DFT results

(101) surface of α-cristobalite SiO2 with 4.9 Q³ silanols/nm², band of the bend of OH bonded to Si (mixed with the Si-O stretch of OH bonded to Si; motion of the slab's own bonds; the higher in wavenumber of 2 such; one mode per cell) at the reacting site after the step Mo(CO)6 → Mo(CO)5* + CO, 1.6 nm² surface cell / PBEsol (remark: not checked against measurements; the product may have lower forms) / infrared intensity (per cell, field normal to the surface): 1.2 km/mol